First-principles data

* Zn2Si in R-3m: WC density of states within about 0.2 eV of the Fermi level 0.315 states/eV per atom
* copper gallium telluride in R-3m, #166: LDA density of states within about 0.2 eV of the Fermi level 0.554 states/eV per atom, mean Fermi velocity 7.717 10⁵ m/s